Calculations on Cu₃AgCl₄ [I-42m] (-1.6% biaxial strain in the (001) plane) with HSEsol yield a calculated band gap of 2.09 eV.